Simulation summary

DFT-LDA predicts that triclinic WMoTeSe$_3$ [P1] (+2% uniaxial deformation along [001]) has a mean electron effective mass of 0.64 m_e. GGA-PBEsol gives tetragonal MgTiO$_3$ [P4mm] (remark: doubtful) a mean electron effective mass of 0.95 m_e. vdW-DF-cx gives trigonal ordered In$_{0.25}$Ga$_{0.75}$S [P3m1] a mean electron effective mass of 0.19 m_e. GGA-PBE predicts that Ba2CaTi3O9 [Amm2] (+1.5% biaxial strain in the (001) plane) has a mean electron effective mass of 0.88 m_e. r²SCAN predicts that Sn3GeSi2N8 [Pm] has a mean electron effective mass of 0.26 m_e. r²SCAN gives trigonal BaSr$_2$Ti$_3$O$_9$ [P-3m1] a mean electron effective mass of 0.62 m_e. mBJ gives matlockite-type BaFI [P4/nmm] (-0.8% uniaxial deformation along [100]) a mean electron effective mass of 0.53 m_e. PBE+D3 gives orthorhombic ordered InSe$_{0.5}$S$_{0.5}$ [Pmn2$_1$] (+1.6% equibiaxial strain in (001), other strain components zero) a mean electron effective mass of 0.41 m_e.